crystal; case; method; remark; isotropic hyperfine parameter A_iso of ¹⁴N [MHz]; ¹⁴N anisotropic hyperfine constant b (A∥ = a + 2b) [MHz]
sinoite (disilicon dinitride oxide); pair made of B at the Si position and H at an interstitial site (B_Si–H_i), charge -1, spin 1/2, about C1 symmetry, nucleus: N with 3 Si at 1.71 to 1.74 Å, 2.59 Å from the atom with the most spin; r2SCAN on HSE06 geometries; "this charge is never the stable one; in a test radical the isotropic part was over 25% off the all-electron value"; 6.12; 1.97